Simulation summary

Within r2SCAN, La3ZnRhS7 (space group P6_3, no. 173) is found to have a maximum directional lattice thermal conductivity at 300 K from the Boltzmann transport equation with r2SCAN of 3.45 W/(m·K).
Within r2SCAN+rVV10, Cd2ZnSe2S (space group Imm2, no. 44) (temperature: 300) is found to have a maximum directional lattice thermal conductivity at 300 K from the Boltzmann transport equation with r2SCAN of 6.14 W/(m·K), a Tr(κL)/3 of the isotopically pure material at 300 K (BTE, r2SCAN functional) of 5.83 W/(m·K), a relative weight of four-phonon processes in the scattering of heat-conducting phonons at 300 K (r2SCAN Boltzmann transport) of 25.0 %, a mean free path above which phonons carry half of the heat at 300 K (Boltzmann transport, r²SCAN) of 155.2 nm, a lattice thermal conductivity along the a axis at 300 K from the Boltzmann transport equation with r2SCAN of 6.14 W/(m·K) and a b-axis lattice thermal conductivity at 300 K from the Boltzmann transport equation with r2SCAN of 5.28 W/(m·K).
MgHgS2 (space group P-4m2, no. 115) was studied in r2SCAN+rVV10, where its maximum directional lattice thermal conductivity at 300 K from the Boltzmann transport equation with r2SCAN equals 2.77 W/(m·K) and its increase in lattice thermal conductivity on isotopic purification at 300 K (dispersion-corrected r2SCAN) equals 1.3 %.
Within r2SCAN, Mg2C3 (space group C2/m, no. 12) is found to have a maximum directional lattice thermal conductivity at 300 K from the Boltzmann transport equation with r2SCAN of 17.61 W/(m·K).